Relaxed structures from a DFT study of BH3 adsorbed on Rh(111) precovered with 11.9 F per nm²

They can include metastable forms and reference structures, such as a clean host or a free molecule. Learned potentials proposed many of the starting structures, and made any amorphous part.

A slab (BF12H3Rh64), relaxed in rev-vdW-DF2 with the first 32 atoms held:
80
Lattice="10.7803 0 0 -5.3901 9.336 0 0 0 22.5" pbc="T T F"
Rh 0 1.556 6
Rh 2.695 1.556 6
Rh 5.39 1.556 6
Rh 8.085 1.556 6
Rh -1.347 3.89 6
Rh 1.347 3.89 6
Rh 4.043 3.89 6
Rh 6.738 3.89 6
Rh -2.695 6.224 6
Rh 0 6.224 6
Rh 2.695 6.224 6
Rh 5.39 6.224 6
Rh -4.043 8.558 6
Rh -1.348 8.558 6
Rh 1.348 8.558 6
Rh 4.043 8.558 6
Rh 1.347 0.778 8.2
Rh 4.043 0.778 8.2
Rh 6.738 0.778 8.2
Rh 9.433 0.778 8.2
Rh 0 3.112 8.2
Rh 2.695 3.112 8.2
Rh 5.39 3.112 8.2
Rh 8.085 3.112 8.2
Rh -1.347 5.446 8.2
Rh 1.347 5.446 8.2
Rh 4.043 5.446 8.2
Rh 6.738 5.446 8.2
Rh -2.695 7.78 8.2
Rh 0 7.78 8.2
Rh 2.695 7.78 8.2
Rh 5.39 7.78 8.2
Rh 1.333 7.028 10.342
Rh -0.008 0.024 10.353
Rh 2.666 0.023 10.402
Rh 5.359 0.01 10.406
Rh 1.32 2.348 10.401
Rh 4.005 2.352 10.43
Rh 6.71 2.353 10.405
Rh 9.408 2.356 10.389
Rh -0.023 4.664 10.374
Rh 2.659 4.66 10.374
Rh 5.35 4.681 10.409
Rh 8.056 4.695 10.425
Rh -1.38 7.022 10.403
Rh 4.022 6.993 10.353
Rh 6.698 7.02 10.414
Rh 2.711 9.332 10.35
Rh 8.119 1.496 12.504
Rh -0.057 1.579 12.528
Rh -1.353 3.893 12.544
Rh 1.302 3.899 12.546
Rh 0.022 6.217 12.529
Rh 2.659 6.237 12.537
Rh 5.342 6.232 12.531
Rh -4.052 8.581 12.53
Rh 4.043 8.552 12.484
Rh 2.68 1.547 12.623
Rh 5.455 1.509 12.563
Rh 6.766 3.84 12.577
Rh 4.021 3.887 12.61
Rh -2.63 6.25 12.579
Rh -1.28 8.527 12.582
Rh 1.404 8.542 12.618
F 7.035 5.324 14.074
B 1.297 6.961 14.107
F 5.16 7.86 14.114
F 4.775 0.337 14.189
F 1.979 0.362 14.165
F 7.645 0.408 14.213
F 3.434 2.672 14.175
F 6.158 2.727 14.179
F 4.473 5.133 14.196
H 0.164 6.17 14.206
H 2.455 6.263 14.227
F -2.088 7.383 14.214
F -0.365 1.449 14.396
F -1.489 3.926 14.435
F 1.261 3.976 14.448
H 1.253 7.494 15.187

A slab (BF12H3Rh64), relaxed in rev-vdW-DF2 with the first 32 atoms held:
80
Lattice="10.7803 0 0 -5.3901 9.336 0 0 0 22.5" pbc="T T F"
Rh 0 1.556 6
Rh 2.695 1.556 6
Rh 5.39 1.556 6
Rh 8.085 1.556 6
Rh -1.347 3.89 6
Rh 1.347 3.89 6
Rh 4.043 3.89 6
Rh 6.738 3.89 6
Rh -2.695 6.224 6
Rh 0 6.224 6
Rh 2.695 6.224 6
Rh 5.39 6.224 6
Rh -4.043 8.558 6
Rh -1.348 8.558 6
Rh 1.348 8.558 6
Rh 4.043 8.558 6
Rh 1.347 0.778 8.2
Rh 4.043 0.778 8.2
Rh 6.738 0.778 8.2
Rh 9.433 0.778 8.2
Rh 0 3.112 8.2
Rh 2.695 3.112 8.2
Rh 5.39 3.112 8.2
Rh 8.085 3.112 8.2
Rh -1.347 5.446 8.2
Rh 1.347 5.446 8.2
Rh 4.043 5.446 8.2
Rh 6.738 5.446 8.2
Rh -2.695 7.78 8.2
Rh 0 7.78 8.2
Rh 2.695 7.78 8.2
Rh 5.39 7.78 8.2
Rh 6.716 2.346 10.343
Rh 1.326 6.994 10.344
Rh 2.666 0.035 10.414
Rh 5.372 0.004 10.368
Rh 10.738 0.021 10.41
Rh 1.304 2.361 10.413
Rh 4.003 2.363 10.402
Rh 9.415 2.357 10.386
Rh -0.017 4.705 10.374
Rh 2.668 4.687 10.412
Rh 5.361 4.679 10.421
Rh 8.077 4.665 10.364
Rh -1.36 7.034 10.353
Rh 4.013 7.022 10.418
Rh 6.715 7.015 10.428
Rh 2.654 9.324 10.381
Rh -0.045 1.547 12.526
Rh 5.415 1.553 12.547
Rh 8.044 1.577 12.536
Rh -1.402 3.901 12.525
Rh 6.767 3.88 12.531
Rh -2.662 6.218 12.494
Rh 0.019 6.293 12.509
Rh -1.366 8.581 12.52
Rh 2.766 1.581 12.578
Rh 4.113 3.841 12.593
Rh 1.341 3.913 12.55
Rh 2.715 6.226 12.556
Rh 5.472 6.186 12.598
Rh -4.003 8.505 12.571
Rh 4.053 8.55 12.611
Rh 1.333 8.599 12.624
F 1.641 0.656 14.07
B 6.727 0.843 14.12
F 0.002 3.1 14.077
F 1.877 5.058 14.149
F -1.583 5.462 14.106
F 9.896 0.453 14.2
H 5.547 1.538 14.235
H 7.816 1.688 14.202
F 3.317 2.719 14.226
F 4.594 5.127 14.161
F 6.266 7.31 14.208
F 0.672 7.372 14.18
F 3.321 7.463 14.182
F -1.542 8.6 14.419
F 6.919 3.881 14.451
H 6.776 0.345 15.215

A slab (BF12H3Rh64), relaxed in rev-vdW-DF2 with the first 32 atoms held:
80
Lattice="10.7803 0 0 -5.3901 9.336 0 0 0 22.5" pbc="T T F"
Rh 0 1.556 6
Rh 2.695 1.556 6
Rh 5.39 1.556 6
Rh 8.085 1.556 6
Rh -1.347 3.89 6
Rh 1.347 3.89 6
Rh 4.043 3.89 6
Rh 6.738 3.89 6
Rh -2.695 6.224 6
Rh 0 6.224 6
Rh 2.695 6.224 6
Rh 5.39 6.224 6
Rh -4.043 8.558 6
Rh -1.348 8.558 6
Rh 1.348 8.558 6
Rh 4.043 8.558 6
Rh 1.347 0.778 8.2
Rh 4.043 0.778 8.2
Rh 6.738 0.778 8.2
Rh 9.433 0.778 8.2
Rh 0 3.112 8.2
Rh 2.695 3.112 8.2
Rh 5.39 3.112 8.2
Rh 8.085 3.112 8.2
Rh -1.347 5.446 8.2
Rh 1.347 5.446 8.2
Rh 4.043 5.446 8.2
Rh 6.738 5.446 8.2
Rh -2.695 7.78 8.2
Rh 0 7.78 8.2
Rh 2.695 7.78 8.2
Rh 5.39 7.78 8.2
Rh 6.73 2.37 10.345
Rh 1.342 6.992 10.338
Rh 2.688 0.009 10.432
Rh 8.063 0.008 10.366
Rh 10.756 0.025 10.399
Rh 1.318 2.348 10.425
Rh -1.358 2.352 10.378
Rh 4.015 2.356 10.393
Rh -0.026 4.681 10.398
Rh 2.661 4.685 10.407
Rh 5.356 4.689 10.424
Rh 8.063 4.67 10.391
Rh -1.352 6.988 10.368
Rh 4.017 7.028 10.394
Rh 6.715 7.012 10.415
Rh 0.017 9.329 10.36
Rh 5.419 1.564 12.533
Rh 8.053 1.614 12.541
Rh -1.389 3.893 12.542
Rh 6.726 3.913 12.548
Rh -2.676 6.212 12.525
Rh -0.048 6.247 12.527
Rh 2.667 6.256 12.495
Rh -1.323 8.547 12.498
Rh 4.059 8.596 12.519
Rh -0.006 1.543 12.622
Rh 2.798 1.504 12.579
Rh 4.051 3.822 12.566
Rh 1.32 3.864 12.564
Rh 5.43 6.23 12.563
Rh -3.969 8.544 12.599
Rh 1.346 8.642 12.613
B 6.73 0.913 14.117
F 1.237 5.391 14.071
F 4.162 5.36 14.055
F 2.707 7.744 14.099
F 2.215 0.259 14.216
F 9.978 0.478 14.204
H 5.527 1.572 14.218
H 7.824 1.738 14.21
F 0.801 2.651 14.164
F 3.403 2.781 14.224
F 5.84 7.476 14.153
F -0.301 7.836 14.158
F -1.41 3.902 14.433
F -2.567 6.334 14.412
F 6.559 3.93 14.453
H 6.763 0.392 15.201
